First-principles data

Within r2SCAN+U, NiGeTaO6 (P4_2nm, no. 102) is found to have a net spin moment of 0.11 Bohr magnetons per atom. Within DFT (r2SCAN), MgCoIn5 (P4/mmm, no. 123) is found to have a net spin moment of 0.00 Bohr magnetons per atom. Hg3VSe2F6 (C2/m, no. 12) was studied in r2SCAN+U+rVV10, where its net spin moment equals 0.08 Bohr magnetons per atom. Within DFT (r2SCAN), Na2CeCrSe4 (P2/m) is found to have a net spin moment of 0.50 Bohr magnetons per atom. Within DFT (r2SCAN), Yb2SnTaO6 (C2/m, no. 12) is found to have a net spin moment of 0.10 Bohr magnetons per atom. MnRh3As4 (Pm, no. 6) was studied in DFT (r2SCAN), where its net spin moment equals 0.00 Bohr magnetons per atom. Within DFT (r2SCAN), Cu2PdF8 (P2_1/c, no. 14) is found to have a net spin moment of 0.00 Bohr magnetons per atom. MnPtCu14 (Amm2) was studied in DFT (r2SCAN), where its net spin moment equals 0.00 Bohr magnetons per atom. Within r2SCAN+rVV10, AgGeO3 (Pmma, no. 51) is found to have a net spin moment of 0.00 Bohr magnetons per atom. Ni4Se3S (Pmn2_1, no. 31) was studied in DFT (r2SCAN), where its net spin moment equals 0.00 Bohr magnetons per atom. Within DFT (r2SCAN), Ba2AuIn3 (Cm, no. 8) is found to have a net spin moment of 0.05 Bohr magnetons per atom. RbAuUTe3 (Cmcm) was studied in r2SCAN+rVV10, where its net spin moment equals 0.00 Bohr magnetons per atom.